Calculated properties

crystal; space group; case; method; remark; result
amorphous gallium zinc oxide with an atomic Ga:Zn ratio of 5:1; -; O atom (neighbours Ga at 1.82 Å (which has 4 O), Ga at 1.85 Å (4 O), Ga at 1.95 Å (5 O)), defect-free, quenched sample 1, 1 eV broadening, energy scale calibrated to ZnO's measured peak; r²SCAN with a full core hole; "not checked against measurements; a learned potential made the glass"; "O K-edge XAS peak cross-section (1st of 4 peaks) 1.40 Mb; O K-edge absorption cross section at the 2nd of 4 peaks 0.95 Mb; O K-edge NEXAFS cross section at the 3rd of 4 maxima 0.72 Mb; peak absorption cross section σ_peak at the oxygen K edge (4th peak out of 4) 0.38 Mb"
β-Si3N4(0001) with 6.0 NH2 and 6.0 NH per nm²; -; band of the symmetric N-H stretch of hydrogen-bonded NH2 bonded to Si (one mode per cell) at the reacting site after the step N-H* + Si(nPr)(OMe)3 → N-Si(nPr)(OMe)2* + MeOH, 1.5 nm² cell; rev-vdW-DF2; "not checked against measurements; the product may have lower forms"; IIR per cell (E ⊥ surface) 17 km/mol
reaction Co(acac)2* → Co(CH3C(O)CHC(CH2)O)(acac)* + H* on Co/Si-terminated CoSi(100) precovered with 6.4 Cl per nm²; -; 1.56 nm² cell, acac: acetylacetonate; harmonic transition-state theory on rev-vdW-DF2; "this method missed its lab check on clean surfaces' barriers; may be too fast, as any rise to the separated fragments isn't counted"; "lg(k_fwd/s⁻¹) at 200 °C -3.6; lg(k_fwd/s⁻¹) at 300 °C -1.0; lg(k_fwd/s⁻¹) at 400 °C 0.9"
hydroxylated monoclinic HfO2(-111), with 2.3 terminal OH and 2.3 bridging OH per nm²; -; band of the Mo-O stretch of OH bonded to Hf and Mo (one mode per cell) at the reacting site after the step O-MoF5* + H2O → O-MoF4(OH)* + HF (earlier: MoF6 binds at O-H and loses F as HF), 1.3 nm² cell; DFT (PBEsol); "other bonds also changed, which the equation doesn't show; the product may have lower forms"; average length of the bonds undergoing the stretching vibration 2.002 Å
gaseous TaF4(NiPr2)⁻; -; doublet, anion of: (diisopropylamido)tetrafluorotantalum; ωB97X-D3(BJ); -; "Ta Hirshfeld charge 0.63 e; lowest F Hirshfeld atomic charge -0.33 e; maximum Hirshfeld atomic charge q_max(F) -0.30 e; Hirshfeld fragment charge, NiPr₂ -0.35 e; Ta Hirshfeld spin population 0.79; lowest Hirshfeld spin population among the fluorine atoms 0.01"
hydroxylated α-Al2O3(0001) slab carrying 15.3 bridging OH groups per square nanometer of surface; -; "C atom (in a molecule with no bond to the surface; bonded to 3 H and N; one of 4 alike) of intact adsorbed Mo(NtBu)2(NMe2)2, coverage 0.73 per nm²"; r²SCAN ΔSCF on r²SCAN+rVV10 geometries; not checked against measurements; "C 1s chemical shift of binding energy relative to C bonded to 3 H and N in free-molecule Mo(NtBu)2(NMe2)2 -0.87 eV; initial-state part of the C 1s shift (relative to C bonded to 3 H and N in gaseous Mo(NtBu)2(NMe2)2) -0.06 eV; final-state (screening) part of the C 1s shift (relative to C bonded to 3 H and N in gaseous Mo(NtBu)2(NMe2)2) -0.81 eV"
α-cristobalite SiO2(101) with 4.9 single silanols per nm²; -; "reaction O-SiMe(OMe)2* + O3 → O-Si(OMe)2(OOOMe)* (oxidant's insertion; following O-H* + SiMe(OMe)3 → O-SiMe(OMe)2* + MeOH; the grafted Si is bonded to one O of the surface), 1.63 nm² cell"; transition-state theory on HSE06-D3(BJ)//r²SCAN+rVV10; "not checked against measurements; a spin crossing wasn't calculated; one determinant describes ozone poorly; other bonds change too"; "decadic logarithm of the rate per available site in 1/s, from the gas phase over the barrier, at 1 Torr and 100 °C -14.0; decadic logarithm of the rate per available site in 1/s, from the gas phase over the barrier, at 1 Torr and 200 °C -10.8; decadic logarithm of the rate per available site in 1/s, from the gas phase over the barrier, at 1 Torr and 300 °C -8.6; decadic logarithm of the rate per available site in 1/s, from the gas phase over the barrier, at 1 Torr and 400 °C -7.0; base-10 logarithm of the rate constant (s⁻¹) at 100 °C, with the adsorbed state as the initial state -6.1; base-10 logarithm of the rate constant (s⁻¹) at 200 °C, with the adsorbed state as the initial state -2.4"
reaction chd* → cyclo[CH2CHCHCHCHCH]* + H* on Ru(0001) precovered with 3.1 Me-amd per nm²; -; 1.59 nm² cell, Me-amd: N,N'-dimethylacetamidinate, chd: 1,3-cyclohexadiene; harmonic transition-state theory on optB88-vdW//rev-vdW-DF2; "the same calculation in rev-vdW-DF2 missed its lab check on clean surfaces' barriers; may be too fast, as any rise to the separated fragments isn't counted"; "lg(k_fwd/s⁻¹) at 200 °C 0.6; lg(k_fwd/s⁻¹) at 300 °C 2.2; lg(k_fwd/s⁻¹) at 400 °C 3.3"
Al7InN8; Cm; substitutional Li on the Al site, an ordered alloy, on the 2a site with 4 N neighbours at a mean 1.91 Å; r2SCAN meta-GGA; this charge state isn't settled; "nearest-neighbour Li–N distance, charge state +4 1.87 Å; Li dopant offset from the lattice site at q = +4 1.17 Å; nearest-neighbour Li–N distance, charge state +3 1.82 Å; Li dopant offset from the lattice site at q = +3 1.06 Å; nearest-neighbour Li–N distance, charge state +2 1.88 Å; Li dopant offset from the lattice site at q = +2 0.39 Å"
loss of one H atom from adsorbed Si2H6 to the Mo(321) surface, leaving SiH3SiH2* and H*, at an iodine precoverage of 6.3 atoms per nm²; -; 1.11 nm² cell; harmonic transition-state theory on r²SCAN+rVV10//rev-vdW-DF2; "the same calculation in rev-vdW-DF2 missed its lab check on clean surfaces' barriers; the layer rearranges into a higher form than its reference, and a lower one may exist; an adsorbate has partly split; the saddle is mainly another motion than the bond's breaking"; common logarithm of the rate constant of the back reaction in s⁻¹ per site, at 300 °C and unit coverages 3.4
AlF on the Al-terminated (100) surface of NiAl; -; -; rev-vdW-DF2; -; "ZPE change on adsorption 0.05 eV; net QTAIM charge on the adsorbate -0.03 e; adsorption-induced work function change at a coverage of one adsorbate per 1.0 nm² 0.86 eV; harmonic ν_max of the adsorbate 784 cm-1"
single Pd adatom at an A step (with a square microfacet) of Ir(111); -; -; DFT (PBEsol); the same calculation in r2SCAN+rVV10 missed its lab check on barriers; "Ed on the upper terrace (hop mechanism) 0.199 eV; ledge diffusion barrier, hopping at the foot of the step 0.705 eV; energy barrier for an adatom at the upper step edge to hop down to the lower terrace 0.486 eV; step-edge (Ehrlich–Schwoebel) barrier for interlayer hopping, descent saddle minus terrace saddle 0.178 eV"
2×1 reconstruction of the clean Ge(001) surface; -; "reaction SnH4(g) → SnH3* + H* (dissociative adsorption; SnH3 goes to the Ge atom and H to the Sn atom) at neighbouring atoms of two dimers in one row (bare Ge and bare Sn), 2.56 nm² cell"; HSE06-D3(BJ)//r²SCAN+rVV10; not checked against measurements; "E_ads of the unreacted molecule (negative = bound) -0.61 eV; reaction energy relative to the separated reactants -0.10 eV; E(product, best site found) − E(separated reactants) -1.46 eV"
single Ni adatom on monolayer h-BN under 1.5% of biaxial tension; -; -; HSE06+D3(BJ)//r²SCAN+rVV10; the same calculation in r2SCAN+rVV10 missed its lab check on metal adatoms; atomic adsorption energy with respect to the isolated atom (negative means binding) -0.251 eV
glassy GeO2; -; reaction Ge-O + CH3OH → Ge-OCH3 + H-O of one molecule with one Ge-O bond, at one 1.77 Å bond picked for a low transition state, with the attacked Ge bonded to 4 O, and the leaving O to 2 Ge at an angle of 124° to the bond, at the transition state; r²SCAN+rVV10; a learned potential made the glass; "imaginary vibrational frequency with the remaining glass atoms frozen 620 cm-1; Ge···O separation of the attacked centre and the leaving atom 2.13 Å; distance between the attacked Ge and the O of the molecule 1.88 Å; r(O_mol···H_transferred) 1.19 Å; distance of the transferred hydrogen atom from the leaving oxygen atom 1.23 Å"
non-crystalline Al2O3 layer over a non-crystalline InGaZn4O7 underlayer; -; "Zn atom (bonded to 3 O at 1.97 to 2.07 Å and 1 N at 2.00 Å; bonded to the added N; 3.1 Å into the amorphous InGaZn4O7 from the interface) at an O vacancy with added N (charge +4; spin moment 1 μB; 1.7 Å into the amorphous InGaZn4O7 from the interface) in a stack"; HSE06 ΔSCF; "atoms' shifts narrowly missed their lab check; one small model of the interface; the mean of any spin-split line; includes a wider rearrangement of the stack; atoms move off their sites"; ΔBE (Zn 2p, same atom, with defect minus without) 0.87 eV
AlN(0001), with OH on three in four of the top Al atoms and H2O on the rest; -; "band of the Al-O stretch of OH2 bonded to Al (mixed with the motion of the slab's own bonds; 3 modes per cell), 1.0 nm² cell"; DFT (PBEsol); "not checked against measurements; the slab has an unscreened polarization field"; IIR per cell (E ⊥ surface) 6.7 km/mol
amorphous indium zinc oxide with an atomic In:Zn ratio of 1:2; -; O atom (bonded to 1 In and 4 Zn at 1.97 to 2.43 Å), defect-free, quenched sample 7; r²SCAN with semicore states; "such values missed their lab check; a learned potential made the glass"; ¹⁷O C_Q 2.55 MHz
H interstitial in amorphous In-Ga-Mg-O (In:Ga:Mg = 1:1:1); -; 154-atom sample no. 4, Fermi level at the conduction band minimum, against ½H2; DD-PBE0; "a learned potential made the glass; the activation energy is too high, to judge by measurements on In-Ga-Zn oxides"; ΔEf(min) + ΔEm(long-range) for charge state +1 1.10 eV
amorphous Sc2O3; -; one Kr atom, at one cell's lowest site, centred 0.6 Å from the nearest atom of the undisturbed glass, closest contact Kr to Sc 2.86 Å, at rest; r²SCAN+rVV10; "a learned potential made the glass; bonds of the glass change"; "Bader effective charge of krypton -0.02 e; max. glass-atom displacement 3.10 Å; ΔE_strain of the amorphous host 1.04 eV; residual deformation energy of the host after guest removal 0.91 eV"
amorphous gallium zinc oxide with an atomic Ga:Zn ratio of 1:5; -; "O atom (bonded to 1 Ga and 3 Zn; 3.02 Å from the defect) at interstitial H (charge +1; as a hydroxyl; nearest metals Zn at 2.4 Å, Zn at 2.5 Å, Zn at 2.5 Å, Zn at 2.6 Å and Zn at 2.8 Å)"; HSE06 on r²SCAN geometries; "such values missed their lab check; a learned potential made the glass; includes a lasting rearrangement of the glass; the sign means little, as η is near 1"; ¹⁷O C_Q -2.72 MHz
C54-TiSi2(111) surface step Si3H8(a) → SiH3SiH2SiH2(a) + H(a) (Si-terminated, 3.7 N(CH3)2/nm² preadsorbed); -; 1.36 nm² cell; optB88-vdW//rev-vdW-DF2; "the same calculation in rev-vdW-DF2 missed its lab check on clean surfaces' barriers; the layer rearranges into a higher form than its reference, and a lower one may exist; an adsorbed state may be short-lived; the surface itself rearranges"; reverse activation barrier from the separately adsorbed products 1.22 eV
gaseous CdCl; -; name: cadmium monochloride; binary-encounter-Bethe (BEB) theory on G0W0 levels//ωB97X-D3(BJ); this method missed its lab check; total electron ionization (EI) cross-section maximum 8.58 Å²
B adsorbed on W(100); -; 1.2 B atoms/nm², most stable site; rev-vdW-DF2; -; "signed vertical distance of B above the clean slab's top atoms 0.73 Å; nearest-neighbor B–W distance 2.25 Å; partial charge on B from Bader analysis -0.90 e"